{"formula": "tetragonal TiPd4(001) slab", "sg": "I4/m, no. 87", "case": "t_film = 3.8 Å", "xc": "HSE06", "calculated band gap [eV]": 0.00}
{"formula": "monoclinic CoCu2Al4", "sg": "C2/m, no. 12", "xc": "HSE06", "calculated band gap [eV]": 0.00}
{"formula": "tetragonal La2IrPd(110) slab", "sg": "P4/mmm, no. 123", "case": "t_film = 5.0 Å", "xc": "r2SCAN+SOC", "calculated band gap [eV]": 0.00}
{"formula": "tetragonal Sr2AgZn(110) slab", "sg": "P4/mmm, no. 123", "case": "t_film = 10.9 Å", "xc": "LDA", "calculated band gap [eV]": 0.00}
{"formula": "hexagonal MoRuGe", "sg": "P-6m2, no. 187", "xc": "HSEsol+SOC", "calculated band gap [eV]": 0.00}
{"formula": "V2CGe", "sg": "P63/mmc", "case": "(11-20) surface, 4.5 Å film", "experiment": "bulk V2CGe (MAX phase, P63/mmc): band gap 0 eV (a metal, no gap)", "xc": "r2SCAN+D3(BJ)-ATM", "calculated band gap [eV]": 0.00}
{"formula": "monoclinic CaV3O8(110) slab", "sg": "C2/m, no. 12", "case": "t_film = 4.7 Å", "xc": "vdW-DF2", "calculated band gap [eV]": 0.43}
{"formula": "Sb6S4Se2Te3", "sg": "Cm", "case": "sheet, 1 layer", "xc": "r2SCAN+rVV10", "calculated band gap [eV]": 0.79}
{"formula": "tetragonal Li6S2Se(101) slab", "sg": "I4/mmm, no. 139", "case": "t_film = 11.9 Å", "xc": "r2SCAN", "calculated band gap [eV]": 3.94}
{"formula": "tetragonal Li2RaGeSe4(100) slab", "sg": "I-42m, no. 121", "case": "t_film = 7.0 Å", "xc": "HSE06", "calculated band gap [eV]": 3.07}
{"formula": "Au3In2Sn", "sg": "P21/m", "case": "(010) surface, 7.7 Å film", "xc": "PBEsol", "calculated band gap [eV]": 0.00}
{"formula": "monoclinic IrSnSe", "sg": "P21/c, no. 14", "xc": "N12-SX", "calculated band gap [eV]": 1.02}
{"formula": "SrCuNiP2", "sg": "I-4m2", "case": "(100) surface, 10.0 Å film", "xc": "HSEsol", "calculated band gap [eV]": 0.00}
{"formula": "LiLaNiSn", "sg": "F-43m", "xc": "r2SCAN", "calculated band gap [eV]": 0.52}
{"formula": "tetragonal Ti4CrGa3", "sg": "I4/mmm, no. 139", "xc": "HSE06", "calculated band gap [eV]": 0.00}
{"formula": "tetragonal CoNiCu3(110) slab", "sg": "I4mm, no. 107", "case": "t_film = 3.5 Å", "xc": "PBEsol", "calculated band gap [eV]": 0.00}